Calculated properties

We ran PBE0@PBE on AgLuS2 [R-3m] (on the lattice of KLuS2) and found that its calculated bandgap energy is 3.01 eV.
When NaCrSe2 [C2/m] (at 1 GPa) is calculated with HSE (remark: not the ground state), the calculated bandgap energy is 1.35 eV.
When ZrWS4 [P2/m] is calculated with optB88-vdW, the calculated bandgap energy is 0.00 eV.
We ran HSE03 on Sn3CO8 [C2] and found that its calculated bandgap energy is 2.54 eV.
We ran HSE on HgZnSe2 [P-3m1] and found that its calculated bandgap energy is 1.21 eV.
When Hf4ZrN5 [R-3m] (+1% biaxial strain in the (010) plane) is calculated with r²SCAN, the calculated bandgap energy is 0.00 eV.
We ran HSE06@PBE on ferroelectric LN [R3c] and found that its calculated bandgap energy is 5.45 eV. Measurements on it find an optical gap of 3.8 eV (optical absorption).
When In3AlP2As2 [Pmm2] (Pm order) is calculated with PBE0@PBE, the calculated bandgap energy is 1.94 eV.
We ran r²SCAN+D3(BJ) on SnSi3O8 [P2/m] (P2/m order) and found that its calculated bandgap energy is 3.88 eV.
When Co3Ge2S2 [R-3m] (+2.4% uniaxial strain along [0001]) is calculated with GGA-PBEsol, the calculated bandgap energy is 0.00 eV.
We ran HSE06@PBE on BaCaZr2O6 [P4/mmm] (on the lattice of BaSrZr2O6) and found that its calculated bandgap energy is 5.10 eV.
We ran HSE06@PBE on orthorhombic tridymite (silicon dioxide) [C222_1] (+2% biaxial strain in the (001) plane, other dimensions held) and found that its calculated bandgap energy is 7.34 eV. In the lab, unstrained SiO2 (quartz, P3121) shows a band gap of 9.3 eV (single crystal, 298 K, indirect).